First-principles data

With PBEsol on rescaled r2SCAN geometries, we obtain for a substrate-free layer, 0.84 nm thick, parallel to the (001) plane of NiSi (No. 62) (conduction along [010] at 300 K, slab of 12 atomic layers cleaved to leave Si 0.59 Å above the underlying Ni plane on each face, ordered array of 5.9 H adatoms per nm² on the upper face) (remark: not checked against measurements) a σ/σ_bulk (same constant τ) of 0.612.
With HSE06 ΔSCF, we obtain for an O atom (bonded to 1 Si at 1.66 Å and 2 Al at 1.79 to 1.93 Å; 3.3 Å from the defect's centre; 0.2 Å into the amorphous Al2O3 from the interface) at an O vacancy with added 2 H (charge 0; 0.8 Å into the amorphous Al2O3 from the interface) in a stack of amorphous Al2O3 film on amorphous SiO2 (remark: atoms' shifts narrowly missed their lab check; one small model of the interface) an O 1s core-level shift relative to the same atom in the defect-free structure of -0.24 eV.
Calculations on N on O's site next to Sc on Hf's site in HfO2 (Pca21) (in its lowest form at each charge) with r2SCAN (remark: not checked against measurements) yield a minimum eigenvalue of the elastic dipole tensor P(q = +2), electron chemical potential at the VBM (positive for a defect that expands the host) of -1.8 eV, an elastic dipole tensor, middle principal component, q = +2, EF at VBM, positive if the defect expands the lattice of 6.2 eV and a maximum principal elastic dipole, charge +2, EF − E_VBM = 0 (positive for expansion) of 12.0 eV.
Calculations on a Li–Hf defect pair (Li_i–Hf_Si) in alpha-quartz SiO2 (charge 0, spin 1/2, about C2 symmetry, nucleus: O with 2 Si at 1.60 to 1.62 Å, 4.03 Å from the atom with the most spin, mean of 2 alike) with HSE06 (remark: this charge is never the stable one) yield a ¹⁷O isotropic hyperfine coupling constant of -3.72 MHz, an anisotropic ¹⁷O hyperfine coupling constant b (A∥ = a + 2b) of -0.31 MHz, a ¹⁷O nuclear quadrupole coupling e²Qq/h of -5.12 MHz, an asymmetry of the EFG tensor of 0.30, a spin-up minus spin-down electron count in the atom's Voronoi cell of 0.006 electrons and a PAW-sphere p spin population of the atom of 0.001 electrons.
With PBEsol (partly with r2SCAN force constants) + T-matrix, we obtain for a Li interstitial defect in C (No. 227) (charge state q = 0, spin S = 1/2) (remark: not checked against measurements; leaves out scattering by the defect's spin or reorientation; from a small supercell, whose images affect the defect strongly) a ν_res, lowest resonant scattering frequency of phonons, sharp or broad, from phase shifts of 15 THz.
With r2SCAN, we obtain for brittle cleavage parallel to the (11-20) crystallographic plane of Zn (No. 194) (fracture between adjacent planes of atoms initially 1.30 Å apart) a normal traction Tn at rigid opening δ = 1.05 Å of 12.8 GPa, a normal traction Tn at rigid opening δ = 1.4 Å of 9.04 GPa, a normal traction Tn at rigid opening δ = 1.9 Å of 5.35 GPa, a normal traction Tn at rigid opening δ = 2.6 Å of 2.64 GPa and a normal traction Tn at rigid opening δ = 3.6 Å of 0.76 GPa.
Calculations on polar Pca2₁ orthorhombic ZrO2 (epitaxial constraint: polar phase (101), biaxial strain +2%, orientation chosen by lowest energy for this phase) with HSE06 on r2SCAN+rVV10 geometries (remark: not checked against measurements) yield an energy difference from the polar Pca2_1 film, E − E_film(Pca2_1) of 0.0 meV per formula unit.
Calculations on the reaction Rh(C2H4)2(acac)* → Rh(C2H4)2* + acac* on Rh(100) (acac: acetylacetonate) with rev-vdW-DF2 (remark: this method puts whole depositions too far uphill) yield an energy change of the surface reaction, each species adsorbed on its own of -0.73 eV.
With LAK on r2SCAN geometries, we obtain for an O atom (neighbours Zn at 2.07 Å (which has 5 O), In at 2.09 Å (4 O), In at 2.12 Å (5 O), Zn at 2.13 Å (4 O); 2.48 Å from the defect) at an O vacancy holding one H (charge 0; as H on metal; the missing O was bonded to 2 In and 1 Zn; nearest metals In at 2.0 Å, In at 2.0 Å, Zn at 2.2 Å, Ga at 2.9 Å and Ga at 3.0 Å) in amorphous InGaZnO4 (remark: a learned potential made the glass; it may ionize in a larger cell; this form is never the stable one in HSE06) a local s spin magnetization inside the PAW sphere of 0.004 electrons and an atomic p spin population (PAW sphere) of 0.055 electrons.
Calculations on Ge migration by the interstitial mechanism in ZrSiO4 (I41/amd) (path: the lowest for long-range travel along one line, charge +4) with HSE06 (remark: depends on the cell's size; not checked against measurements) yield a migration barrier Em of 1.16 eV.
Calculations on a C atom (in C8H24HfN4; bonded to 3 H and N; C-N 1.45 Å; one of 6 alike) of reacted Hf(NMe2)4 (turned into C8H24ClHfN4 (with Cl from the slab, on Ge)) on Cl-covered Ge(100)-p(2×1) with all dimers doubly occupied (one Cl per dimer Ge) (surface concentration Γ = 0.78 nm⁻²) with PBEsol ΔSCF on r2SCAN+rVV10 geometries (remark: its lab check passed, but had no case like this; other products may be lower) yield an EB(C 1s) (adsorbate-free surface E_vac = 0, calibrated to one experimental line) of 290.71 eV.
With r2SCAN, we obtain for a substitutional Ba impurity at the Al site in ordered AlSb0.125As0.875 (No. 216) (ordered alloy, 16e Wyckoff site, 4-fold As coordination, average bond length 2.48 Å) a shortest Ba–As separation, defect charge 0 of 2.96 Å, an off-center distance of the Ba dopant, charge state 0 of 0.85 Å, a shortest Ba–As separation, defect charge -1 of 2.99 Å and an off-center distance of the Ba dopant, charge state -1 of 0.48 Å.
With r2SCAN+rVV10 on r2SCAN geometries, we obtain for borosilicate glass with 4 B per 15 Si and one extra Ni atom (+1 charge state, Fermi level at the middle of the gap, averaged over supercells using the most stable site in each) (remark: not checked against measurements; the glass is a bond-switching model) an E_sol vs. bulk Ni of 2.50 eV and an incorporation energy relative to an isolated Ni atom of -2.35 eV.
With RPBE ΔSCF on r2SCAN+rVV10 geometries, we obtain for a C atom (bonded to H, 2 C and Ru; one of 5 alike) of intact adsorbed (2,4-dimethylpentadienyl)(ethylcyclopentadienyl)ruthenium on Ru(0001) surface with a 1/4 ML p(2×2) oxygen adlayer in hcp hollow sites (surface concentration Γ = 0.99 nm⁻²) (remark: not checked against measurements) a core-level C 1s binding-energy shift (relative to C bonded to H, 2 C and Ru in gaseous Ru(EtCp)(dmpd), a mean over 5 such atoms, after adding the adsorbate-free surface's work function) of 0.29 eV.
With DD-RSH-CAM, we obtain for W on Sb's site in stibnite Sb2S3 (Pnma) (on the 4c site with 5 S neighbours at a mean 2.70 Å) (remark: spin-orbit coupling matters here, and is left out; less sure for a partly filled d or f shell; a charge may not be stable) a trap level Et − Ev (+3/+2) of 0.68 eV, a trap depth Ec − Et (+3/+2) of 1.13 eV, a trap level Et − Ev (+2/+1) of 0.85 eV, a trap depth Ec − Et (+2/+1) of 0.96 eV, a trap level Et − Ev (+1/0) of 1.01 eV and a donor ionization energy (+1/0) of 0.80 eV.
With HSE06 on r2SCAN geometries, we obtain for an O atom (bonded to 1 In and 2 Zn; 3.71 Å from the defect) at an O vacancy (charge 0; the missing O was bonded to 3 In and 1 Zn; nearest metals In at 1.9 Å, In at 2.2 Å, Zn at 2.5 Å, In at 2.6 Å and Ga at 3.2 Å) in amorphous In-Ga-Zn oxide (In:Ga:Zn = 4:1:1) (remark: such values missed their lab check; a learned potential made the glass) a ¹⁷O quadrupole coupling C_Q (eQV_zz/h) of 4.75 MHz.
Calculations on rutile TiO2 with 2 Y for Ti and 1 O vacancy in 8 formula units (lowest arrangement found, (110) film clamped to the lattice of IrO2, space group Cm, the ideal rutile cell's axes a ≤ b) with r2SCAN+rVV10 (remark: not checked against measurements; the rutile cell may be better seen as another phase, as it has trigonal-prismatic sites; the rutile cell is partly reconstructed; for one orientation of the dopants) yield a cell volume per formula unit of 34.00 Å3 and a maximum angular distortion of the unit cell from 90° of 10.4 °.
With r2SCAN, we obtain for S_i at the core of the undissociated screw dislocation in Si (No. 227) (Burgers vector 1/2⟨110⟩, line along ⟨110⟩, core structure: glide set, reconstructed with a double period, one defect per 15.4 Å of line) (remark: this method missed its lab check) a dislocation binding energy of the defect with charge 0, positive if attractive of 2.94 eV.
With ωB97M-V//ωB97X-D3(BJ), we obtain for gaseous MoCl3F (remark: the singlet is spin-contaminated, so the true gap may be twice this) a relative energy of the singlet (triplet taken as zero) of 34.8 kJ mol⁻¹.
Calculations on Pr-doped antipolar orthorhombic Pbca ZrO2 with 18.8% Pr on the cation sites and 4.69% charge-compensating O vacancies on the O sites (σ = 0, single SQS configuration, Zr26Pr6O61) with HSE06 on r2SCAN+rVV10 geometries (remark: not checked against measurements; 4f levels left out) yield a calculated Eg (counting any defect levels) of 5.14 eV.
Calculations on Ta at the coincidence interface of Cu(001) with TiN(001) (one solute atom per 0.83 nm², matched at 13:9 surface cells, rotated by 33.7°, TiN strained by 1.5% and 1.5%) with r2SCAN (remark: not checked against measurements; an idealized interface, with no sites tried inside the TiN) yield a ΔE_seg (free surface) for a solute moving from a bulk Cu substitutional site onto the Cu fracture surface, negative if bound of 0.34 eV.
Calculations on an extra Ni atom in hydrogenated amorphous silicon carbide (SiC:H) with 42% H (charge 0, mean over cells) with r2SCAN (remark: the glass is a bond-switching model) yield a M_tot (migration transition state) of 0.0 μ_B, a nearest-neighbour distance of Ni at the migration saddle point of 1.70 Å and an elastic strain energy of the glass network at the migration transition state of 1.66 eV.
Calculations on a surface O atom (bonded to 3 Y, and to Mo of the adsorbate; 0.1 Å above the adsorbate-free surface's top heavy atom) beside intact adsorbed MoO2Cl2 on C-type (bixbyite) Y2O3(111) without adsorbates (surface concentration Γ = 0.52 nm⁻²) with PBEsol ΔSCF on r2SCAN+rVV10 geometries (remark: its lab check passed, but had no case like this; partly dissociated, with a bond stretched by over 18%; at best metastable, as a reacted form is lower) yield an EB(O 1s) (adsorbate-free surface E_vac = 0, calibrated to one experimental line) of 535.94 eV and a ΔBE(O 1s) vs. the substrate peak of 1.90 eV.
With PBEsol, we obtain for Ruddlesden-Popper Sr5Ti4O13 with 1 Zr for Ti in 2 formula units (stress-free, space group P1, the ideal Ruddlesden-Popper cell's axes a ≤ b) (remark: not checked against measurements; functionals disagree on whether it's polar; includes local shifts around the defects) an average polar shift of Ti in the a direction of 0.015 Å, a site-averaged Ti polar displacement δb of 0.015 Å and an average polar displacement of Ti along c of 0.004 Å.